Computed values

ordered Si0.5Ge0.5 [Pmm2, no. 25], +3% biaxial strain parallel to (001), zero out-of-plane strain / r2SCAN / lowest Γ-point phonon frequency excluding acoustic modes (imaginary reported as negative) 79.86 cm-1